Simulation summary

Compound; Symmetry; Functional; Result
cubic AlLiF6; Fm-3m, No. 225; SevenNet-l3i5 (machine-learned potential); "arithmetic mean of the Voigt and Reuss shear moduli 12.00 GPa; E_VRH 32.62 GPa; Poisson's ratio (Voigt–Reuss–Hill average) 0.359; v_L (polycrystal) 5.030 km s⁻¹; S-wave velocity of the polycrystalline material 2.359 km s⁻¹; Debye temperature from elastic constants 326.2 K"
rhombohedral Ga7N5P2; R3m, No. 160; PET-OMat-S (machine-learned potential); "arithmetic mean of the Voigt and Reuss shear moduli 70.44 GPa; E_VRH 176.9 GPa; stiffness matrix element C11 214.1 GPa; stiffness matrix element C12 67.48 GPa; stiffness matrix element C13 62.73 GPa; stiffness matrix element C33 279.5 GPa"
AgLi2LaBi2; P-3m1; optB88-vdW; "arithmetic mean of the Voigt and Reuss shear moduli 19.48 GPa; E_VRH 51.04 GPa; stiffness matrix element C11 87.15 GPa; stiffness matrix element C12 22.54 GPa; stiffness matrix element C13 26.69 GPa; stiffness matrix element C33 77.65 GPa"
NbAg2; Immm; MACE-MPA-0 (machine-learned potential); "arithmetic mean of the Voigt and Reuss shear moduli 46.88 GPa; E_VRH 125.4 GPa; Poisson's ratio (Voigt–Reuss–Hill average) 0.338; v_L (polycrystal) 4.434 km s⁻¹; S-wave velocity of the polycrystalline material 2.196 km s⁻¹; Debye temperature from elastic constants 282.2 K"
cubic Cs2NpCl6; Fm-3m, No. 225; PET-OMat-S+D3(BJ) (machine-learned potential); "arithmetic mean of the Voigt and Reuss shear moduli 6.00 GPa; E_VRH 15.53 GPa; stiffness matrix element C11 18.17 GPa; stiffness matrix element C12 9.64 GPa; stiffness matrix element C44 7.55 GPa; Poisson's ratio (Voigt–Reuss–Hill average) 0.293"
tetragonal SrY2F8; P4/mmm, No. 123; vdW-DF-C09; "arithmetic mean of the Voigt and Reuss shear moduli 37.66 GPa; E_VRH 96.02 GPa; stiffness matrix element C11 159.2 GPa; stiffness matrix element C12 49.76 GPa; stiffness matrix element C13 34.01 GPa"
cubic Ca6SnSiNF; F-43m, No. 216; PET-MAD-S 1.6 (machine-learned potential); "arithmetic mean of the Voigt and Reuss shear moduli 40.78 GPa; E_VRH 96.05 GPa; stiffness matrix element C11 97.08 GPa; stiffness matrix element C12 25.96 GPa; stiffness matrix element C44 44.68 GPa; Poisson's ratio (Voigt–Reuss–Hill average) 0.178"
orthorhombic ordered Mg0.25Cd0.75S0.75Se0.25; Fmmm, No. 69; MACE-MPA-0 (machine-learned potential); "arithmetic mean of the Voigt and Reuss shear moduli 31.37 GPa; E_VRH 81.33 GPa; ω_max(Γ) of the simulation cell 252.5 1/cm; configurational energy (Pmmm ordering taken as zero) -6.107 meV per atom; Poisson's ratio (Voigt–Reuss–Hill average) 0.296; v_L (polycrystal) 4.511 km s⁻¹"
In6AlAs6Bi; R3m; SevenNet-l3i5 (machine-learned potential); "arithmetic mean of the Voigt and Reuss shear moduli 18.71 GPa; E_VRH 49.53 GPa; stiffness matrix element C11 72.35 GPa; stiffness matrix element C12 34.01 GPa; stiffness matrix element C13 32.07 GPa; stiffness matrix element C33 81.56 GPa"
orthorhombic CaYAg2Ga4; Amm2, No. 38; PET-MAD-S 1.6 (machine-learned potential); "arithmetic mean of the Voigt and Reuss shear moduli 42.33 GPa; E_VRH 106.3 GPa; Poisson's ratio (Voigt–Reuss–Hill average) 0.256; v_L (polycrystal) 4.412 km s⁻¹; S-wave velocity of the polycrystalline material 2.528 km s⁻¹; Debye temperature from elastic constants 310.4 K"
tetragonal Sr4SbAsBr2; I-4m2, No. 119; r2SCAN; "arithmetic mean of the Voigt and Reuss shear moduli 18.36 GPa; E_VRH 45.19 GPa; stiffness matrix element C11 78.50 GPa; stiffness matrix element C12 15.69 GPa; stiffness matrix element C13 12.46 GPa"
trigonal Ni2Cu4Al9; P-3m1, No. 164; EAM (force field); "arithmetic mean of the Voigt and Reuss shear moduli 9.20 GPa; E_VRH 26.66 GPa; stiffness matrix element C11 104.1 GPa; stiffness matrix element C12 100.1 GPa; stiffness matrix element C13 65.08 GPa; stiffness matrix element C33 125.0 GPa"
tetragonal ordered InP0.4As0.2Sb0.4; I-4m2, No. 119; PET-OMAD-S+D3(BJ) (machine-learned potential); "arithmetic mean of the Voigt and Reuss shear moduli 21.83 GPa; E_VRH 58.00 GPa; stiffness matrix element C11 90.07 GPa; stiffness matrix element C12 30.06 GPa; stiffness matrix element C13 48.14 GPa; stiffness matrix element C33 73.67 GPa"
tetragonal Ag5Al4; I4/mmm, No. 139; PET-MAD-S 1.6 (machine-learned potential); "arithmetic mean of the Voigt and Reuss shear moduli 20.00 GPa; E_VRH 55.78 GPa; structural energy difference relative to the P-1 form 5.32 meV per atom; Poisson's ratio (Voigt–Reuss–Hill average) 0.395; v_L (polycrystal) 3.981 km s⁻¹; S-wave velocity of the polycrystalline material 1.660 km s⁻¹"
triclinic ordered LaFeSi0.5Ge1.5; P-1, No. 2; PET-OMat-S (machine-learned potential); "arithmetic mean of the Voigt and Reuss shear moduli 47.92 GPa; E_VRH 120.8 GPa; ω_max(Γ) of the simulation cell 330.4 1/cm; configurational energy (Pm ordering taken as zero) 62.54 meV per atom; Poisson's ratio (Voigt–Reuss–Hill average) 0.260; v_L (polycrystal) 4.661 km s⁻¹"
Mn2Pt3Ni2; Cm; MACE-MPA-0 (machine-learned potential); "arithmetic mean of the Voigt and Reuss shear moduli 61.90 GPa; E_VRH 166.5 GPa; Poisson's ratio (Voigt–Reuss–Hill average) 0.345; v_L (polycrystal) 4.368 km s⁻¹; S-wave velocity of the polycrystalline material 2.125 km s⁻¹; Debye temperature from elastic constants 294.5 K"